Calculated properties

Calculations on orthorhombic Bi3HfLa (No. 57) with r²SCAN+rVV10 yield a computed band gap of 0.0 eV.
With DFT (r2SCAN), we obtain for hexagonal NiHf6As2 (No. 189) a σ_abs/V for a small spherical nanoparticle in water at λ = 400–700 nm of 14 μm²/μm³ and a σ_abs/V for a small spherical nanoparticle in water at λ = 700–1350 nm of 4.3 μm²/μm³.
Calculations on Tm2Mo3Si4 (P21/c) with DFT (r2SCAN) (remark: metallic, and in good metals electrons carry most of the heat) yield a Pugh ratio (K/G) of 1.58, a longitudinal wave velocity of 6.16 km s⁻¹, a transverse sound velocity of 3.61 km s⁻¹, a mean sound velocity vm of 4.01 km s⁻¹, a Debye temperature (ΘD) of 470 K and a minimum lattice thermal conductivity of 1.2 W/m-K.
Calculations on tetragonal Ag3SbO4 (No. 91) with GW (G0W0 from HSE06) yield a quasiparticle residue at the top of the valence band of 0.77 and a quasiparticle weight at the conduction band minimum of 0.82.
Calculations on tetragonal ZnCaSr (No. 129) with DFT (r2SCAN) yield a NN Ca–Zn separation of 3.18 angstrom and a NN Sr–Zn separation of 3.36 angstrom.
With DFT (r2SCAN), we obtain for Ca6Ag5Bi (Immm) a ρλ figure of merit along the worst transport axis of 31.3 ×10⁻¹⁶ Ω m².
Calculations on tetragonal GeOSe (No. 81) with DFT (r2SCAN) yield a formation energy of -0.9 eV/atom.
With r²SCAN+U, we obtain for triclinic Mn5WP6O24 (No. 1) an elastic stiffness constant C11 of 137 GPa, an elastic stiffness constant C12 of 84.2 GPa, an elastic stiffness constant C13 of 63.9 GPa, an elastic stiffness constant C22 of 170 GPa, an elastic stiffness constant C23 of 75.7 GPa and an elastic stiffness constant C33 of 154 GPa.
With r²SCAN+U shifted to the HSE06 gap, we obtain for Cu2NiTi3(PO4)6 (P1) a refractive index at 589 nm at 40° to the c axis of 1.81, a refractive index at 589 nm for light polarized at 53° to a of 1.90 and a n(589 nm) at 26° from the b axis of 1.95.
With DFT (r2SCAN), we obtain for Ca2Ag5Zn5 (Pmmm) a closest Zn–Zn contact distance of 2.65 angstrom, a NN Ag–Zn separation of 2.70 angstrom and a NN Ca–Ag separation of 3.04 angstrom.
Calculations on orthorhombic Ni5HfO10B2 (No. 62) with r²SCAN+U shifted to the HSE06 gap yield a na(589 nm) of 2.01, a refractive index nb at 589 nm of 1.97 and an index of refraction along c at a wavelength of 589 nm of 1.96.
Calculations on ScIr3B (Pm-3m) with DFT (r2SCAN) yield an avg. Bader charge (Sc) of 1.74 e, an avg. Bader charge (Ir) of -0.60 e and an avg. Bader charge (B) of 0.07 e.